Simulation summary

4H-SiC [P63mc], C on Si's site next to Ge on Si's site, 4H polytype, charge 0, Cs symmetry by PBEsol at r²SCAN's lattice → interatomic distance d_C–C from the defect C, averaged over 4 adjacent C atoms 1.656 Å